Computed values

Crystal, System, Method, Remark, Lower limit of log10 of the uptake rate on Ru(0001) over that on TiO2 (150 °C), Upper limit of log10 of the uptake rate on Ru(0001) over that on TiO2 (150 °C)
bare Ru(0001) versus amorphous TiO2 with 4.1 OH per nm², "initial uptake of bis(ethylcyclopentadienyl)ruthenium with no inhibitor, precursor at 10 Pa", transition-state theory on r2SCAN+rVV10 (no better than guessing on published processes), "this method missed its lab check on sticking probabilities; first steps on ideal surfaces, not a film's selectivity; one patch of a glass that a learned potential made; the limits are for a further step that takes 1 s or no time; this approach missed its lab check on selectivity; uptake on Ru(0001) may be too high", 0.0, 13.8